compound; space group; method; isotropic shear modulus μ (Hill approximation) [GPa]; polycrystalline Young's modulus (Hill) [GPa]; C11 [GPa]; C12 [GPa]; C13 [GPa]; C33 [GPa]
Lu2PN; P4/mmm; MACE-MPA-0 (machine-learned potential); 89.79; 220.6; 243.3; 110.4; 58.09; 279.0